| crystal | symmetry | system | method | surface formation energy [J/m²] |
|---|---|---|---|---|
| Ba6ZrO8 | Fm-3m | (100) surface | r²SCAN | 0.5 |